Simulation summary

formula	case	theory	⁷Li A-tensor eigenvalue with the smallest absolute value [MHz]	A(⁷Li) principal value (middle in magnitude) [MHz]	largest-magnitude principal value of the ⁷Li hyperfine tensor [MHz]
wurtzite aluminum nitride	scandium-lithium pair (Sc_Al–Li_Al), charge +1, spin 3/2, about Cs symmetry, nucleus: Li with 4 N at 1.99 to 2.11 Å, part of the defect, 2.11 Å from the atom with the most spin	HSE06	0.60	1.08	-2.89